DFT results

Formula, Case, Functional, Remark, Isotropic ¹⁷⁷Hf hyperfine coupling a [MHz], Axial ¹⁷⁷Hf hyperfine coupling b (A∥ = a + 2b) [MHz]
monoclinic HfO2, "Nb-S pair (Nb_{Hf}–S_{O}), charge -1, spin 1, on the O site with 3 Hf at a mean 2.08 Å, about C1 symmetry, nucleus: Hf with 6 O at 2.04 to 2.34 Å and 1 S at 2.37 Å, 4.41 Å from the atom with the most spin", DD-PBE0 on HSE06 geometries, hardly checked against measurements for such a metal; the isotropic part lacks core polarization, 9.91, 0.65